Calculations on the (100) face of Zn2MgSSe2 [#119] (4.0 Å thick film) with PBEsol yield a γ_surf of 0.38 J/m².
Calculations on the (100) surface of Pt2Pd3Zn2 [C2/m] (4.4 Å film) with MACE-MPA-0 (machine-learned potential) yield a γ_surf of 1.52 J/m².
Calculations on the (100) face of SnPd8As2 [#2] (4.5 Å thick film) with PBEsol yield a γ_surf of 1.32 J/m².
Calculations on the (110) surface of Ta2WMn [Fm-3m] (6.6 Å film) with r2SCAN (remark: doubtful) yield a γ_surf of 2.74 J/m².
Calculations on the (100) face of Pt2FeTi [#139] (7.7 Å thick film) with PET-OMat-S (machine-learned potential) yield a γ_surf of 2.19 J/m².
With PBEsol, we obtain for the (001) face of zinc diarsenide [#96] (4.8 Å thick film) a γ_surf of 0.44 J/m².
Calculations on the (010) surface of YSc2Hf3N6 [C2/m] (14.4 Å film) with PET-MAD-S 1.6 (machine-learned potential) yield a γ_surf of 3.13 J/m².
Calculations on the (010) face of GaCuAu4 [#65] (21.7 Å thick film) with PBEsol yield a γ_surf of 0.94 J/m².
With PBEsol, we obtain for the (0001) face of Zn3Mo [#194] (6.6 Å thick film) a γ_surf of 1.87 J/m².
With PBEsol, we obtain for the (100) face of BiHfMg [#129] (8.7 Å thick film) a γ_surf of 1.15 J/m².
With PBEsol, we obtain for the (11-20) face of ordered CaAuAs0.5Sb0.5 [#156] (6.8 Å thick film) a γ_surf of 0.72 J/m².
Calculations on the (11-20) face of RuAg [#166] (6.8 Å thick film) with r2SCAN yield a γ_surf of 1.57 J/m².
Calculations on the (100) surface of TiSi [Cmmm] (9.0 Å film) with rVV10 yield a γ_surf of 1.74 J/m².
Calculations on the (10-10) surface of Nb3W2Mo4 [P-3m1] (3.9 Å film) with PBEsol yield a γ_surf of 3.26 J/m².
With PBEsol, we obtain for the (110) face of Ag4Au [#139] (6.1 Å thick film) a γ_surf of 1.16 J/m².
With AM05, we obtain for the (010) face of Zn6CaSr5 [#65] (8.0 Å thick film) a γ_surf of 0.83 J/m².
Calculations on the (110) surface of DyAg2In [Fm-3m] (4.9 Å film) with PBEsol+D3(BJ)+U (remark: doubtful: it includes the strain energy of another functional's geometry) yield a γ_surf of 0.77 J/m².
With PET-OMat-S (machine-learned potential), we obtain for the (110) face of Al3Au2Ba [#12] (12.5 Å thick film) a γ_surf of 0.76 J/m².
Calculations on the (001) face of Ga2PtZr [#62] (9.8 Å thick film) with r2SCAN yield a γ_surf of 1.90 J/m².
Calculations on the (111) face of Sn2Cu [#225] (18.5 Å thick film) with r²SCAN+SOC yield a γ_surf of 0.49 J/m².
With WC, we obtain for the (100) face of AlZn2Y2 [#127] (13.8 Å thick film) (remark: doubtful: it includes the strain energy of another functional's geometry) a γ_surf of 1.54 J/m².
With MS0, we obtain for the (100) face of BiIn2Sr [#59] (9.7 Å thick film) (remark: doubtful: it includes the strain energy of another functional's geometry) a γ_surf of 0.45 J/m².
Calculations on the (11-20) face of Ga4N3P [#160] (5.0 Å thick film) with BEEF-vdW (remark: doubtful: it includes the strain energy of another functional's geometry) yield a γ_surf of 1.03 J/m².
Calculations on the (11-20) face of Sn2Pb3STe4 [#160] (6.7 Å thick film) with r2SCAN yield a γ_surf of 0.37 J/m².